## Nb6VW5 [Immm]
r2SCAN results
⟨V_Bader⟩(Nb): 14.9 Å^3
⟨V_Bader⟩(V): 12.6 Å^3
⟨V_Bader⟩(W): 19.8 Å^3